At the DFT-PBEsol level, Fe substituting for Ni in NiAgCu2 (P4/mmm) (1 in 8) shows a ΔE_sub of 0.47 eV. At the PET-OMat-S (machine-learned potential) level, a substitutional nickel impurity at the gold site (NiAu) in purple plague (Al2Au) (#225) (1 in 8) shows a ΔE_sub of -0.17 eV. According to MACE-MPA-0 (machine-learned potential), Cl substituting for Se (next to 1 Ag and 3 Pt) in Pt2AgSe4 (P2/m) (1 in 16) has a ΔE_sub of 0.40 eV. At the TM level, As substituting for Al in MgAl2O4 (Cmcm) (1 in 20) (remark: doubtful: it includes the strain energy of another functional's geometry) shows a ΔE_sub of 6.82 eV. At the DFT-r2SCAN level, a substitutional magnesium impurity at the titanium site (MgTi) in CuMoTi2 (#123) (1 in 16) shows a ΔE_sub of 1.05 eV. According to DFT-PBEsol, a substitutional antimony impurity at the cadmium site (SbCd) (site 2 of 2) in Zn3Cd2MgSe6 (#8) (1 in 6) (remark: doubtful) has a ΔE_sub of 2.35 eV. According to DFT (LDA), a substitutional potassium impurity at the cesium site (KCs) in CsCl2 (#139) (1 in 10) (remark: doubtful: it includes the strain energy of another functional's geometry) has a ΔE_sub of 0.26 eV. At the PET-MAD-S 1.6+D3(BJ) (machine-learned potential) level, a substitutional selenium impurity at the phosphorus site (SeP) (site 1 of 5) in Al3B5P5As3 (#156) (1 in 15) (remark: doubtful: the cells may differ in a second way, such as a distortion that only some of them made, so their differences needn't come from the stated change) shows a ΔE_sub of 0.80 eV. According to MACE-MPA-0 (machine-learned potential), Ti substituting for Fe in Be12Fe (I4/mmm) (1 in 4) has a ΔE_sub of -0.93 eV. At the DFT-HSE06 level, Ni substituting for Ge in post-perovskite MgGeO3 (Cmcm) (1 in 6) shows a ΔE_sub of 3.00 eV. According to DFT-HSE06, a substitutional vanadium impurity at the titanium site in TiHfN2O (#107) (1 in 5) (remark: doubtful: it includes the strain energy of another functional's geometry) has a ΔE_sub of 1.72 eV. According to SCAN, a substitutional magnesium impurity at the sodium site (MgNa) in GaNaO2 (#122) (1 in 8) (remark: doubtful: it includes the strain energy of another functional's geometry) has a ΔE_sub of 0.45 eV. At the DFT-PBEsol level, Hg substituting for Ag (10-fold site) in SrAgO2 (C2/m) (1 in 6) shows a ΔE_sub of -0.05 eV. At the MACE-MPA-0 (machine-learned potential) level, a substitutional copper impurity at the gallium site (CuGa) in Ga2Ba3Si4 (#12) (1 in 6) shows a ΔE_sub of -0.05 eV. According to DFT-HSE06, a substitutional mercury impurity at the zinc site (HgZn) in ZnCdO2 (#115) (1 in 8) (remark: doubtful: it includes the strain energy of another functional's geometry) has a ΔE_sub of 2.90 eV. At the r2SCAN+D3(BJ) level, a substitutional nitrogen impurity at the oxygen site (NO) (site 8 of 8) in Zn4Sn3MgO8 (#6) (1 in 16) shows a ΔE_sub of 4.02 eV. At the MACE-MPA-0 (machine-learned potential) level, a substitutional niobium impurity at the titanium site (NbTi) (15-fold site) in Pt2Ti3Si3 (#63) (1 in 18) shows a ΔE_sub of 0.49 eV. At the DFT-PBEsol level, a substitutional bismuth impurity at the tellurium site (BiTe) in stannite HgCu2SiTe4 (1 in 16) shows a ΔE_sub of 0.99 eV. According to DFT-r2SCAN, N substituting for S in MgCu2SiS2Se2 (C2) (1 in 8) has a ΔE_sub of 1.55 eV. At the MACE-MPA-0 (machine-learned potential) level, a substitutional boron impurity at the carbon site (BC) in AlGaTa4C2 (#187) (1 in 8) shows a ΔE_sub of 0.27 eV. At the SevenNet-l3i5 (machine-learned potential) level, a substitutional germanium impurity at the platinum site (GePt) in In3Pt2 (#164) (1 in 12) shows a ΔE_sub of 1.91 eV. At the r2SCAN+rVV10 level, a substitutional silver impurity at the platinum site (AgPt) in Al3NiPtCo (#123) (1 in 8) shows a ΔE_sub of 1.87 eV. According to DFT-PBEsol, a substitutional nickel impurity at the cobalt site (NiCo) in CoRu3Sc2 (#166) (1 in 4) has a ΔE_sub of -0.34 eV. At the DFT (LDA) level, Cs substituting for K in KNa4I5 (Immm) (1 in 5) (remark: doubtful: it includes the strain energy of another functional's geometry) shows a ΔE_sub of 0.30 eV. At the DFT-r2SCAN level, a substitutional lead impurity at the copper site (PbCu) in L1₁-ordered CuPt (1 in 16) shows a ΔE_sub of 0.81 eV. At the DFT-HSE06 level, Sn substituting for As in In7As2Sb5 (C2/m) (1 in 6) (remark: doubtful) shows a ΔE_sub of 0.63 eV. At the r2SCAN+D3(BJ)-ATM level, a substitutional beryllium impurity at the zinc site (BeZn) in LiNbO3-type TiZnO3 (#161) (1 in 8) shows a ΔE_sub of -1.52 eV. At the r2SCAN+D3(BJ) level, Sb substituting for Po (site 2 of 2) in Cs3PoSe (P-6) (1 in 6) shows a ΔE_sub of 2.37 eV. At the DFT-r2SCAN level, a substitutional copper impurity at the iron site (CuFe) in FeW2B2 (#127) (1 in 6) shows a ΔE_sub of 0.96 eV. At the DFT-r2SCAN level, a substitutional indium impurity at the cadmium site (InCd) in Hg2CdMgTe4 (#111) (1 in 4) shows a ΔE_sub of 0.90 eV. At the DFT-HSE06 level, a substitutional zinc impurity at the silver site (ZnAg) in CdAg2SiS2Se2 (#5) (1 in 8) (remark: doubtful: it includes the strain energy of another functional's geometry) shows a ΔE_sub of 0.58 eV. According to DFT-r2SCAN, Mg substituting for Li in LiO (P42/mnm) (1 in 16) has a ΔE_sub of -1.18 eV.